Computed values

R-3 MnTiO3(01-12) on P63mc AlN(11-20) | r2SCAN+rVV10 with HSE06 band edges | valence offset (film less substrate) 0.69 eV | conduction offset (film less substrate) -1.59 eV